Simulation summary

When BaCl(H2O)7⁺ (aq) (distorted dodecahedral, singlet) is calculated with B3LYP-D4/C-PCM with no outer waters, the bond length from Ba to Cl is 3.490 Å, the shortest bond length from Ba to water is 2.782 Å and the longest bond length from Ba to water is 2.840 Å.